Computed values

Q: What does HSE06 give for F-43m AgI(100) on F-43m CdTe(100), fit 2 (remark: not checked against measurements)?
A: The valence offset (film less substrate) is 0.12 eV and the conduction offset (film less substrate) is 1.09 eV.

Task: estimate the r²SCAN+rVV10 with HSE06 band edges result for the rhombohedral LiNbO₃(11-20)/monoclinic ZrO₂(110) interface.
Answer: valence offset (film less substrate) -0.70 eV and conduction offset (film less substrate) -0.87 eV

Task: estimate the r²SCAN+rVV10 with HSE06 band edges result for the monoclinic BiVO₄(010)/cubic SrO(100) interface.
Answer: valence offset (film less substrate) 0.02 eV and conduction offset (film less substrate) -1.62 eV

Q: What does r²SCAN+rVV10 with HSE06 band edges give for the monoclinic ScAl₃N₄(010) [wurtzite (11-20)]/tetragonal Bi₂O₂Se(112) interface?
A: The valence offset (film less substrate) is -0.90 eV.

Q: What does r²SCAN+rVV10 with HSE06 band edges give for the trigonal TiS₂(0001)/hexagonal MgTe(10-10) interface?
A: The valence offset (film less substrate) is 0.40 eV and the conduction offset (film less substrate) is -2.10 eV.

Task: estimate the r²SCAN+rVV10 with dielectric-dependent hybrid r²SCAN band edges result for the tetragonal CdSnAs₂(110)/zinc-blende AlSb(110) interface (remark: not checked against measurements).
Answer: valence offset (film less substrate) -0.07 eV and conduction offset (film less substrate) -1.56 eV

Q: What does r²SCAN+rVV10 with HSE06 band edges give for P41212 SiO2(001) on R-3 BaSnF6(10-10)?
A: The valence offset (film less substrate) is 1.39 eV and the conduction offset (film less substrate) is 1.19 eV.

Task: estimate the r²SCAN+rVV10 with HSE06 band edges result for the tetragonal CuGaTe₂(110)/chalcopyrite CuInTe₂(110) interface.
Answer: valence offset (film less substrate) 0.05 eV

Task: estimate the r²SCAN+rVV10 with HSE06 band edges result for the pyrochlore Ca₂Nb₂O₇(110)/pyrochlore La₂Zr₂O₇(110) interface.
Answer: valence offset (film less substrate) 1.55 eV and conduction offset (film less substrate) -1.07 eV

Q: What does r²SCAN+rVV10 with HSE06 band edges give for the tetragonal SnO₂(110)/rhombohedral RbIO₃(11-20) interface?
A: The valence offset (film less substrate) is -1.48 eV and the conduction offset (film less substrate) is -2.21 eV.

Task: estimate the r²SCAN+rVV10 with dielectric-dependent hybrid r²SCAN band edges result for the chalcopyrite CuInTe₂(110)/zinc-blende AlSb(110) interface.
Answer: valence offset (film less substrate) 0.16 eV

Task: estimate the r²SCAN+rVV10 with HSE06 band edges result for I-42d CdSnP2(110) on R-3m KErTe2(10-11) (remark: 4f levels left out).
Answer: valence offset (film less substrate) -0.13 eV and conduction offset (film less substrate) -0.57 eV

Task: estimate the r²SCAN+rVV10 with HSE06 band edges result for the rhombohedral Al₂O₃(0001)/tetragonal AlInP₂(100) [zincblende (110)] interface.
Answer: valence offset (film less substrate) -2.15 eV and conduction offset (film less substrate) 3.86 eV

Task: estimate the r²SCAN+rVV10 with HSE06 band edges result for the cubic InP(110)/orthorhombic LaYO₃(100) interface.
Answer: valence offset (film less substrate) 2.07 eV and conduction offset (film less substrate) -2.90 eV

Task: estimate the r²SCAN+rVV10 with HSE06 band edges result for the tetragonal Ga₂AsP(001) [zincblende (100)]/orthorhombic SrBi₂Ta₂O₉(100) interface.
Answer: valence offset (film less substrate) 2.32 eV and conduction offset (film less substrate) 0.35 eV

Task: estimate the r²SCAN+rVV10 with HSE06 band edges result for I41/amd CaCrO4(101) on C2/m SrBi2O4(100).
Answer: valence offset (film less substrate) -1.53 eV and conduction offset (film less substrate) -1.50 eV

Task: estimate the r²SCAN+rVV10 with HSE06 band edges result for the orthorhombic PtO₂(010)/cubic GaP(110) interface.
Answer: valence offset (film less substrate) -0.49 eV and conduction offset (film less substrate) -0.59 eV

Q: What does r²SCAN+rVV10 with dielectric-dependent hybrid r²SCAN band edges give for the tetragonal CdZnTe₂(001) [zincblende (100)]/cubic InAs(100) interface, coincidence cell 3 (remark: not checked against measurements)?
A: The valence offset (film less substrate) is -0.02 eV and the conduction offset (film less substrate) is 1.50 eV.

Task: estimate the r²SCAN+rVV10 with HSE06 band edges result for the cubic MgAl₂O₄(110)/orthorhombic SrZrO₃(001) interface.
Answer: valence offset (film less substrate) -0.13 eV and conduction offset (film less substrate) 1.83 eV

Q: What does r²SCAN+rVV10 with HSE06 band edges give for the orthorhombic Sc₂S₃(001)/chalcopyrite CuAlTe₂(110) interface?
A: The valence offset (film less substrate) is -1.18 eV and the conduction offset (film less substrate) is -1.36 eV.

Q: What does r²SCAN+rVV10 with dielectric-dependent hybrid r²SCAN band edges give for the tetragonal HgCdTe₂(100) [zincblende (110)]/chalcopyrite AgInTe₂(110) interface, coincidence cell 2 (remark: not checked against measurements)?
A: The valence offset (film less substrate) is -0.04 eV and the conduction offset (film less substrate) is -0.46 eV.

Task: estimate the r²SCAN+rVV10 with HSE06 band edges result for the cubic ScPdSb(110)/orthorhombic La₂TiO₅(001) interface.
Answer: valence offset (film less substrate) 4.17 eV and conduction offset (film less substrate) -0.52 eV

Task: estimate the r²SCAN+rVV10 with HSE06 band edges result for P63mc BeO(11-20) on P63mc CdSe(10-10).
Answer: valence offset (film less substrate) -2.71 eV and conduction offset (film less substrate) 5.43 eV

Task: estimate the r²SCAN+rVV10 with HSE06 band edges result for the orthorhombic AlInN₂(010) [wurtzite (10-10)]/rhombohedral Al₂O₃(01-12) interface.
Answer: valence offset (film less substrate) 2.04 eV and conduction offset (film less substrate) -3.64 eV

Task: estimate the r²SCAN+rVV10 with HSE06 band edges result for Pca21 Bi2MoO6(110) on Pm-3m CsPbCl3(100).
Answer: valence offset (film less substrate) -1.58 eV

Q: What does r²SCAN+rVV10 with HSE06 band edges give for the cubic MnS(100)/orthorhombic ZnSiN₂(010) interface?
A: The valence offset (film less substrate) is 1.13 eV and the conduction offset (film less substrate) is -0.93 eV.

Task: estimate the r²SCAN+rVV10 with HSE06 band edges result for the InSe(0001) [P-6m2]/β-BaB₂O₄(11-20) interface.
Answer: valence offset (film less substrate) 1.34 eV and conduction offset (film less substrate) -4.29 eV

Task: estimate the r²SCAN+rVV10 with HSE06 band edges result for Ia-3 Dy2O3(110) on F-43m SiGe(110) (remark: 4f levels left out).
Answer: valence offset (film less substrate) -4.02 eV and conduction offset (film less substrate) 0.47 eV

Task: estimate the r²SCAN+rVV10 with HSE06 band edges result for the rhombohedral LiNbO₃(11-20)/rhombohedral ZnSnF₆(11-20) interface.
Answer: valence offset (film less substrate) 1.57 eV and conduction offset (film less substrate) 0.28 eV

Task: estimate the r²SCAN+rVV10 with HSE06 band edges result for the tetragonal InGaAs₂(100) [zincblende (110)]/orthorhombic Y₃TaO₇(100) interface.
Answer: valence offset (film less substrate) 2.67 eV and conduction offset (film less substrate) -1.84 eV

Q: What does r²SCAN+rVV10 with HSE06 band edges give for the cubic ZnS(110)/monoclinic Ta₂O₅(100) interface?
A: The valence offset (film less substrate) is 2.27 eV and the conduction offset (film less substrate) is 0.99 eV.

Task: estimate the r²SCAN+rVV10 with dielectric-dependent hybrid r²SCAN band edges result for P-4m2 AlInP2(100) [zincblende (110)] on I-42d CdGeAs2(110), fit 2 (remark: this method missed its lab check).
Answer: valence offset (film less substrate) -0.76 eV and conduction offset (film less substrate) 1.15 eV